First-principles data

At the SevenNet-l3i5 (machine-learned potential) level, the (10-10) surface of Ca2Au6Sb (P-3m1) (16.5 Å film) shows a surface energy per unit area of 0.63 J/m².
At the LDA level, the (110) surface of Ti4VPd3 (P4/mmm) (6.1 Å film) (remark: doubtful: it includes the strain energy of another functional's geometry) shows a surface energy per unit area of 2.29 J/m².